amorphous In-Ga-Zn oxide (In:Ga:Zn = 5:1:6), O atom (bonded to 2 In and 1 Zn; 2.76 Å from the defect) at an O vacancy holding one H (charge -1; as H on metal; the missing O was bonded to 3 In; nearest metals In at 1.9 Å, In at 2.2 Å, In at 2.4 Å, In at 2.5 Å and Ga at 3.6 Å)
functional: LAK on r2SCAN geometries
remark: such values missed their lab check; a learned potential made the glass; it may ionize in a larger cell; metals trap two of the electrons, and in HSE06 such forms are almost never as stable as charge +1; includes a lasting rearrangement of the glass
¹⁷O NMR quadrupolar coupling parameter C_Q: 4.82 MHz

hafnium silicate (HfSiO4) (I4_1/amd, No. 141), Hf vacancy (VHf), charge -1, spin 1/2, about C1 symmetry, nucleus: Si with 4 O at 1.61 to 1.69 Å, 1.69 Å from the atom with the most spin
functional: HSE
remark: this charge is never the stable one; the isotropic part lacks core polarization
Si-29 contact hyperfine constant: 32.9 MHz
²⁹Si anisotropic hyperfine parameter b (with A∥ = a + 2b): -1.03 MHz

silicon (111) surface with one Si–H bond per top-layer atom, reaction Si-H* + SiH3(NiPr2) → Si-SiH3* + HNiPr2 (ligand exchange on a hydrogen-ended surface), 1.15 nm² cell
functional: r2SCAN+rVV10
remark: not checked against measurements
E(pre-reaction complex) − E(surface) − E(gas-phase reactant): -0.41 eV
overall reaction energy ΔE (isolated reactants → isolated products): -0.03 eV
E(adsorbed products before desorption) − E(separated reactants): -0.30 eV
desorption energy E_des of the gaseous product: 0.27 eV

gas-phase dissociation Hf(NH2)(NMe2)2 → Hf(NMe2)2 + NH2
functional: B2GP-PLYP-D3(BJ)//ωB97X-D3(BJ)
remark: not checked against measurements
bond dissociation energy at 0 K: 4.26 eV

underdense amorphous InGaZnO4 of density 5.24 g/cm³, O atom (of a hydroxyl; neighbours Zn at 2.01 Å (which has 4 O), Zn at 2.06 Å (5 O), In at 2.45 Å (6 O); H at 0.975 Å; 0.98 Å from the defect) at interstitial H (charge -1; as a hydroxyl; nearest metals Ga at 2.4 Å, Zn at 2.5 Å, Zn at 2.5 Å, In at 2.6 Å and In at 3.1 Å)
functional: HSE06 ΔSCF on r2SCAN geometries
remark: a learned potential made the glass; metals trap two of the electrons, and in HSE06 such forms are almost never as stable as charge +1; includes a lasting rearrangement of the glass; without the cell's charged background, about 0.2 eV higher per unit of positive charge
O 1s core-level binding energy shift relative to the O average in the defect-free film: 0.53 eV

wet-etch step in which HF in water breaks the Ge-Si bond of the SiGe cluster model GeH3-SiH3, 3 further explicit waters, etchant at 1 mol/L, direct path with no adduct
functional: LC-ωPBE-D3(BJ)/SMD//B3LYP-D4
remark: this method missed its lab check; ωB97M-V's barriers for Ge and SiGe are far above those from measured etch rates
free energy of activation ΔG_act (25 °C, max. rise from reactants or any prior minimum): 177.5 kJ/mol
log10 of the Eyring rate constant per bond (s⁻¹) at 25 °C and 1 M etchant: -18.3

β-Si3N4(0001) with 6.0 NH2/nm² and 6.0 NH/nm², band of the C-H stretch of CH3 bonded to N (the 3rd highest in wavenumber of 3 such; 3 modes per cell) at the reacting site after the step N-H* + SiMe2(NMe2)2 → N-SiMe(NMe2)2* + CH4, 1.5 nm² cell
functional: rev-vdW-DF2
remark: not checked against measurements; the product may have lower forms
IR intensity per cell with the field normal to the surface: 120 km/mol

otherwise H-covered 4H-SiC(000-1) with bilayer steps, reaction CH3* + H* → CH2* + H2(g) (elimination from an adsorbed fragment; the group's H leaves with the other site's H, and its C atom bonds to that site) at two neighbouring atoms of a step's edge (Si-CH3 and Si-H), 2.62 nm² cell
functional: rev-vdW-DF2//r2SCAN+rVV10
remark: not checked against measurements
E_a: 3.74 eV
reverse barrier height with respect to the products in their adsorbed state: 1.27 eV

gas-phase reaction SeH2 + H2O → SeH(OH) + H2
functional: transition-state theory on ωB97M(2)//PBE0-D3(BJ)
remark: not checked against measurements; the barrier from the reactants' complex may be much higher
log10 of the reaction frequency per molecule (s⁻¹) in 100 Pa of co-reactant at 200 °C: -38.0
log10 of the reaction frequency per molecule (s⁻¹) in 100 Pa of co-reactant at 300 °C: -30.7
log10 of the reaction frequency per molecule (s⁻¹) in 100 Pa of co-reactant at 400 °C: -25.6

the gas-phase ligand exchange AlH(CH3)2 + Zn(C2H5)2 → Al(C2H5)(CH3)2 + ZnH(C2H5)
functional: collision-limit rate theory on PBE0-D3(BJ)//ωB97X-D3(BJ)
remark: not checked against measurements; no saddle was found, and the real rate may be far lower
log10 of the upper-bound bimolecular rate constant in cm³/(molecule·s) at 100 °C (high-pressure limit): -9.5
log10 of the upper-bound bimolecular rate constant in cm³/(molecule·s) at 200 °C (high-pressure limit): -9.4
log10 of the upper-bound bimolecular rate constant in cm³/(molecule·s) at 300 °C (high-pressure limit): -9.4
log10 of the upper-bound bimolecular rate constant in cm³/(molecule·s) at 400 °C (high-pressure limit): -9.3

clean ruthenium (0001) surface, inhibitor layer of 1,2,4-triazole (bound by triazole → C2H3N3*), 1.57 nm² cell
functional: RPBE//r2SCAN+rVV10
remark: r2SCAN+rVV10 missed its lab check on layers' densities and losses
reaction energy per newly adsorbed molecule as the surface density rises from 3.8 to 4.4 molecules/nm²: -0.43 eV

wurtzite Al0.75Sc0.25N with Mg on 2.08% of the cation sites and Zr on 2.08% of the cation sites, stress-free, one quasi-random Al34Sc12ZrMgN48 cell
functional: r2SCAN+rVV10
mean BEC of Al perpendicular to c: 2.61 e
mean transverse (Born) effective charge Z*_T of Al for displacement and polarization along c: 2.72 e
mean BEC of Sc perpendicular to c: 3.00 e
mean transverse (Born) effective charge Z*_T of Sc for displacement and polarization along c: 3.27 e
mean BEC of Mg perpendicular to c: 1.88 e
mean transverse (Born) effective charge Z*_T of Mg for displacement and polarization along c: 1.93 e

a shorted capacitor of polar (Pca21) HfO2 (001) between N-ended NbN(111) electrodes, 8 cation planes thick, rock-salt NbN strained to fit the film, abrupt single-domain model, polarization counted from cubic fluorite, planes counted from the interface that the polarization points away from
functional: r2SCAN+rVV10
remark: not checked against measurements; an electrode reconstructed
Bader charge averaged over the cations in cation plane 7: 2.65 e
Bader charge averaged over the cations in cation plane 8: 2.58 e

gaseous CoI2, 10 Pa in 100 Pa of N2
functional: unimolecular rate theory on ωB97M(2)//PBE0-D3(BJ)
remark: the same calculation in ωB97M-V missed its lab check on main-group rates; spin-orbit coupling is treated only roughly
log10 of the upper limit to the total single-step unimolecular decomposition rate in s⁻¹ at 100 °C: -27.1
log10 of the upper limit to the total single-step unimolecular decomposition rate in s⁻¹ at 200 °C: -19.2
log10 of the upper limit to the total single-step unimolecular decomposition rate in s⁻¹ at 300 °C: -14.1
log10 of the upper limit to the total single-step unimolecular decomposition rate in s⁻¹ at 400 °C: -10.5

diamond-cubic Ge (Fd-3m), interstitial O next to interstitial O, at the measured lattice, charge 0, atom: O with 2 Ge at 1.79 to 1.81 Å, part of the defect
functional: HSE06 ΔSCF on r2SCAN geometries
remark: such values missed their lab check; one k-point can split like atoms by about 0.3 eV
O 1s core-level shift with respect to the oxygen interstitial in the 0 charge state: 0.25 eV

reaction chd* → cyclo[CH2CHCHCHCHCH]* + H* on Si-terminated Mo5Si3(110), chd: 1,3-cyclohexadiene
functional: optB88-vdW//rev-vdW-DF2
remark: not checked against measurements
ΔE_rxn (species adsorbed separately): 0.16 eV

a regular O atom near the interface of amorphous Al2O3 on amorphous InGaZnO4, 5.1 Å into the amorphous Al2O3 from interface 1, total charge +1, reaction: O-H → H on another O, sought towards the channel's middle
functional: HSE
remark: one path at one site in one model; not checked against measurements
forward reaction barrier: 0.57 eV
E_TS − E_FS: 0.82 eV
ΔE_rxn: -0.24 eV

amorphous InGaZnO_x (In/Ga/Zn molar ratio 4/2/3), O atom (bonded to 4 Zn; 3.61 Å from the defect) at an O vacancy (charge 0; the missing O was bonded to 1 In, 1 Ga and 2 Zn; nearest metals Ga at 1.7 Å, Zn at 1.9 Å, Zn at 2.0 Å, In at 2.9 Å and Ga at 3.2 Å)
functional: HSE06 on r2SCAN geometries
remark: such values missed their lab check; a learned potential made the glass
¹⁷O NMR quadrupolar coupling parameter C_Q: -1.59 MHz

NiSi (Pnma), Cl trapped at a vacancy of Si, Cl next to 6 Ni, including the vacancy's formation, Cl taken from Cl2 gas, removed Si referred to the pure element
functional: r2SCAN+rVV10 on rescaled r2SCAN geometries
remark: not checked against measurements
E_sol (no ZPE): 2.32 eV
E_sol incl. r2SCAN ZPE: 2.34 eV

amorphous Al2O3 with 7.2 OH per nm², Mo(C6H6)2 adsorbed on a full inhibitor layer of acetylacetone (enol) (bound by Hacac + OH* → C5H7O2* + H2O; 3.6 per nm²), 1.11 nm² cell
functional: r2SCAN+rVV10
remark: not checked against measurements; a structure isn't fully relaxed; one patch of a glass that a learned potential made; the slab has a lower form
molecular ΔE_ads (negative for binding): -0.68 eV

the bcc W(110) / Si-terminated fluorite CoSi2(111) junction, listed from the bottom up, matched at 12:7 surface cells, strained by up to 1.4%, each crystal's close-packed rows turned from the last one's by 24°
functional: LAK + Landauer transport
remark: the same calculation in r2SCAN missed its lab check on sharp joins of pure metals; an idealized interface
resistance-area product: 2.52 fΩ m²
average probability that an electron coming from the lower W is reflected: 62.6 %
mean reflection probability, electrons incident from upper CoSi2: 68.1 %
G/A (Landauer): 0.2593 ×10¹⁵ S/m²

gas-phase reaction Al(C2H5)2(dmap) → Al(CH3N(CH2)CH2CH(CH3)O)(C2H5) + C2H6, dmap: 1-dimethylamino-2-propoxide
functional: optB88-vdW//PBE0-D3(BJ)
remark: not checked against measurements
heat of reaction, ΔH, at 298 K: 90.1 kJ/mol

bare RuAl(110), surface Al atom (bonded to 6 Ru and 2 Al, and to Si of the adsorbate; 0.2 Å above the adsorbate-free surface's top heavy atom) beside reacted SiH3(NiPr2) (split into C6H15NSi (on Al and Ru) and 2 × H (on Ru)), coverage 1.00 per nm²
functional: r2SCAN ΔSCF on r2SCAN+rVV10 geometries
remark: its lab check passed, but had no case like this; other products may be lower
binding energy offset of the aluminum 2p3/2 photoemission peak from the substrate's own peak: 0.67 eV
initial-state component of the Al 2p3/2 binding energy shift with respect to the substrate line: 0.76 eV
Al 2p3/2 final-state shift vs. the substrate line: -0.09 eV

tetragonal (P42/nmc) ZrO2 with Mn on 9.38% of the cation sites and compensating vacancies on 4.69% of the O sites, stress-free, one quasi-random Zr29Mn3O61 cell
functional: GGA-PBEsol
remark: not checked against measurements; an electronic state is unsure
short lattice constant of the pseudocubic cell: 5.068 Å
b_pc (a_pc ≤ b_pc ≤ c_pc): 5.071 Å
longest pseudocubic lattice constant: 5.128 Å